FeCo4Al (C2/m, no. 12); r2SCAN meta-GGA; largest atomic moment 2.99 μB; magnetisation 1.65 T; size of the spin polarisation at Fermi level 60 %; lead of parallel spins over the best other order 58 meV per magnetic atom